amorphous In-Ga oxide (In:Ga = 2:1), In atom (bonded to 6 O at 2.12 to 2.65 Å), defect-free, quenched sample 8 | HSE06 on r2SCAN geometries (remark: such values missed their lab check, which had only other elements; a learned potential made the glass) | quadrupole coupling C_Q of ¹¹⁵In: -263 MHz
amorphous In-Zn oxide (In:Zn = 2:1), In atom (bonded to 6 O at 2.10 to 2.23 Å), defect-free, quenched sample 3 | HSE06 on r2SCAN geometries (remark: such values missed their lab check, which had only other elements; a learned potential made the glass) | quadrupole coupling C_Q of ¹¹⁵In: 182 MHz
amorphous In-Ga-Zn oxide (In:Ga:Zn = 2:1:1), In atom (bonded to 5 O; to 6 O without the defect; 3.80 Å from the defect) at interstitial H (charge -1; as a hydroxyl; nearest metals In at 2.4 Å, Ga at 2.5 Å, In at 2.8 Å, In at 2.8 Å and In at 3.2 Å) | HSE06 on r2SCAN geometries (remark: such values missed their lab check, which had only other elements; a learned potential made the glass; it may ionize in a larger cell; metals trap two of the electrons, and in HSE06 such forms are almost never as stable as charge +1; includes a lasting rearrangement of the glass) | quadrupole coupling C_Q of ¹¹⁵In: 244 MHz
amorphous mixed oxide of indium, gallium and zinc in the atomic proportions 10:1:1, In atom (bonded to 5 O and 1 H; to 6 O without the defect; 2.20 Å from the defect) at an O vacancy holding one H (charge +1; as H on metal; the missing O was bonded to 1 In, 1 Ga and 1 Zn; nearest metals Ga at 1.8 Å, Zn at 2.0 Å, In at 2.2 Å, In at 3.3 Å and In at 3.7 Å) | r²SCAN (remark: such values missed their lab check, which had only other elements; a learned potential made the glass; the structure isn't a minimum in HSE06) | quadrupole coupling C_Q of ¹¹⁵In: 210 MHz | field-gradient asymmetry η: 0.81
amorphous mixed oxide of indium, gallium and zinc in the atomic proportions 1:1:2, In atom (bonded to 6 O at 2.11 to 2.30 Å), defect-free, melt-quenched sample 7 | r²SCAN (remark: such values missed their lab check, which had only other elements; a learned potential made the glass; the sign means little, as η is near 1) | quadrupole coupling C_Q of ¹¹⁵In: 99 MHz | field-gradient asymmetry η: 0.98
amorphous In-Ga-Zn oxide (In:Ga:Zn = 3:1:1), In atom (bonded to 5 O at 2.03 to 2.59 Å), defect-free, quenched sample 8 | r²SCAN (remark: such values missed their lab check, which had only other elements; a learned potential made the glass) | quadrupole coupling C_Q of ¹¹⁵In: 251 MHz | field-gradient asymmetry η: 0.76
amorphous mixed oxide of indium, gallium and zinc in the atomic proportions 2:3:1, In atom (bonded to 6 O; 3.44 Å from the defect) at interstitial H (charge +1; as a hydroxyl; nearest metals Ga at 2.4 Å, Ga at 2.5 Å, Ga at 2.9 Å, Ga at 2.9 Å and In at 3.4 Å) | r²SCAN (remark: such values missed their lab check, which had only other elements; a learned potential made the glass) | quadrupole coupling C_Q of ¹¹⁵In: 234 MHz | field-gradient asymmetry η: 0.66
amorphous indium-gallium oxide (3:1 In:Ga), In atom (neighbours O at 2.03, 2.04, 2.05 and 2.10 Å; nearest metal Ga at 3.14 Å; 2.17 Å from the defect) at an O vacancy (charge +2; the missing O was bonded to 3 In; nearest metals In at 2.2 Å, In at 2.3 Å, In at 2.4 Å, Ga at 3.6 Å and Ga at 3.8 Å) | r²SCAN (remark: such values missed their lab check, which had only other elements; a learned potential made the glass; includes a lasting rearrangement of the glass) | quadrupole coupling C_Q of ¹¹⁵In: 180 MHz | field-gradient asymmetry η: 0.81
amorphous mixed oxide of indium, gallium and zinc in the atomic proportions 4:1:1, In atom (bonded to 5 O at 2.06 to 2.33 Å), defect-free, melt-quenched sample 7 | r²SCAN (remark: such values missed their lab check, which had only other elements; a learned potential made the glass) | quadrupole coupling C_Q of ¹¹⁵In: -200 MHz | field-gradient asymmetry η: 0.77
amorphous indium-gallium oxide (1:1 In:Ga), In atom (bonded to 5 O; to 6 O without the defect; 2.53 Å from the defect) at an O vacancy (charge +2; the missing O was bonded to 1 In and 2 Ga; nearest metals Ga at 1.8 Å, Ga at 2.3 Å, In at 2.5 Å, In at 3.1 Å and In at 3.4 Å) | HSE06 on r2SCAN geometries (remark: such values missed their lab check, which had only other elements; a learned potential made the glass) | quadrupole coupling C_Q of ¹¹⁵In: 100 MHz
amorphous mixed oxide of indium, gallium and zinc in the atomic proportions 3:2:1, In atom (bonded to 5 O; 3.13 Å from the defect) at an O vacancy (charge 0; the missing O was bonded to 1 In, 1 Ga and 1 Zn; nearest metals Zn at 1.5 Å, Ga at 1.7 Å, In at 2.5 Å, In at 3.1 Å and Ga at 3.4 Å) | HSE06 on r2SCAN geometries (remark: such values missed their lab check, which had only other elements; a learned potential made the glass) | quadrupole coupling C_Q of ¹¹⁵In: -425 MHz
amorphous mixed oxide of indium, gallium and zinc in the atomic proportions 1:4:1, In atom (bonded to 5 O; 2.42 Å from the defect) at interstitial H (charge -1; as a hydroxyl; nearest metals In at 2.4 Å, Ga at 2.5 Å, Ga at 2.7 Å, In at 2.8 Å and In at 2.8 Å) | HSE06 on r2SCAN geometries (remark: such values missed their lab check, which had only other elements; a learned potential made the glass; metals trap two of the electrons, and in HSE06 such forms are almost never as stable as charge +1; includes a lasting rearrangement of the glass) | quadrupole coupling C_Q of ¹¹⁵In: 246 MHz